{"compound": "Hf2RuSi2", "space_group": "P4/mbm", "system": "(100) surface, 12.5 Å film", "method": "MACE-MPA-0 (machine-learned potential)", "surface energy [J/m²]": 2.20}
{"compound": "Pt3Cu(11-20) slab", "space_group": "#166", "system": "6.8-Å-thick slab", "method": "AM05", "remark": "doubtful: it includes the strain energy of another functional's geometry", "surface energy [J/m²]": 2.45}
{"compound": "Ag2HgGeSSe3(010) slab", "space_group": "#8", "system": "16.6-Å-thick slab", "method": "PET-MAD-S 1.6+D3(BJ) (machine-learned potential)", "surface energy [J/m²]": 0.45}
{"compound": "Ti2ZnSn(100) slab", "space_group": "#139", "system": "6.0-Å-thick slab", "method": "MACE-MPA-0 (machine-learned potential)", "surface energy [J/m²]": 1.37}
{"compound": "Mn2Fe3Co2", "space_group": "C2/m", "system": "(110) surface, 11.4 Å film", "method": "MACE-MPA-0 (machine-learned potential)", "surface energy [J/m²]": 2.47}
{"compound": "Pt7Ag6(10-11) slab", "space_group": "#166", "system": "13.5-Å-thick slab", "method": "DFT-LDA", "remark": "doubtful: it includes the strain energy of another functional's geometry", "surface energy [J/m²]": 1.86}
{"compound": "NiCu2Al(11-20) slab", "space_group": "#160", "system": "7.9-Å-thick slab", "method": "DFT-LDA", "remark": "doubtful: it includes the strain energy of another functional's geometry", "surface energy [J/m²]": 2.05}
{"compound": "Ca2MgPt2", "space_group": "Immm", "system": "(100) surface, 8.6 Å film", "method": "HSE06 hybrid DFT", "remark": "doubtful: it includes the strain energy of another functional's geometry", "surface energy [J/m²]": 0.99}
{"compound": "AgAl8", "space_group": "I4/mmm", "system": "(101) surface, 10.9 Å film", "method": "DFT (PBEsol)", "surface energy [J/m²]": 1.14}
{"compound": "AuSbS2(010) slab", "space_group": "#2", "system": "11.6-Å-thick slab", "method": "HSE12", "remark": "doubtful: it includes the strain energy of another functional's geometry", "surface energy [J/m²]": 0.36}
{"compound": "Pt5Cu", "space_group": "Cmmm", "system": "(010) surface, 17.4 Å film", "method": "DFT (PBEsol)", "surface energy [J/m²]": 2.14}
{"compound": "In3Te(001) slab", "space_group": "#62", "system": "16.1-Å-thick slab", "method": "r2SCAN meta-GGA", "remark": "doubtful", "surface energy [J/m²]": 0.26}
{"compound": "Ti5In2Sn", "space_group": "I4/mmm", "system": "(100) surface, 4.1 Å film", "method": "DFT-LDA", "remark": "doubtful: it includes the strain energy of another functional's geometry", "surface energy [J/m²]": 1.70}
{"compound": "Pt4Cu3Al3(11-20) slab", "space_group": "#156", "system": "4.2-Å-thick slab", "method": "r2SCAN meta-GGA", "surface energy [J/m²]": 1.46}
{"compound": "SrAgAl2Si(010) slab", "space_group": "#44", "system": "4.4-Å-thick slab", "method": "DFT (PBEsol)", "surface energy [J/m²]": 0.98}
{"compound": "Hg2Zn3Se2Te3", "space_group": "R3m", "system": "(11-20) surface, 4.3 Å film", "method": "r2SCAN meta-GGA", "surface energy [J/m²]": 0.21}